Calculated properties

Within hybrid DFT (HSE06), cubic PtSi$_2$ (platinum silicide) (Fm$\bar{3}$m, No. 225) (on the lattice of NiSi2) is found to have an electronic density of states near the Fermi level (within about 0.2 eV) of 0.163 states/eV per atom and an average Fermi velocity of 7.477 10⁵ m/s. tetragonal AgGa$_2$BiSe$_2$ (silver gallium bismuth selenide) (I$\bar{4}$m2, No. 119) was studied in hybrid DFT (HSE06), where its electronic density of states near the Fermi level (within about 0.2 eV) equals 0.044 states/eV per atom. Within PBEsol+D3, hexagonal Sr-Mg-Al compound SrMgAl$_4$ (P6/mmm, No. 191) (on the lattice of SrMgGa4) is found to have an electronic density of states near the Fermi level (within about 0.2 eV) of 0.453 states/eV per atom. Within DFT (r2SCAN), tetragonal TiTa$_2$Sb (titanium tantalum antimonide) (P4$_2$/mmc, No. 131) (on the lattice of TiV2Sb) is found to have an electronic density of states near the Fermi level (within about 0.2 eV) of 0.886 states/eV per atom. Within DFT-PBEsol, half-Heusler BiPtEr (-1% biaxial strain in the (001) plane) (remark: doubtful) is found to have an electronic density of states near the Fermi level (within about 0.2 eV) of 2.746 states/eV per atom and an energy difference ΔE with respect to the unstrained lattice of 2.180 meV atom⁻¹. cubic Au$_4$Si (gold silicide) (Im$\bar{3}$m, No. 229) was studied in MN12-L, where its electronic density of states near the Fermi level (within about 0.2 eV) equals 0.283 states/eV per atom. NaCl-type HfC (+3% biaxial strain in the (111) plane) was studied in WC, where its electronic density of states near the Fermi level (within about 0.2 eV) equals 0.151 states/eV per atom, its average Fermi velocity equals 5.810 10⁵ m/s, its energy difference ΔE with respect to the unstrained lattice equals 35.22 meV atom⁻¹ and its mean in-plane normal stress in the tension-positive convention equals 14.63 GPa. Within vdW-DF2, tetragonal La$_6$MnZnN$_2$ (lanthanum manganese zinc nitride) (I4/mmm, No. 139) (+2.4% biaxial strain in the (110) plane, other dimensions held) is found to have an electronic density of states near the Fermi level (within about 0.2 eV) of 1.029 states/eV per atom, a spin polarisation near the Fermi level of -8.04 % and a maximum local spin moment of 3.877 Bohr magnetons.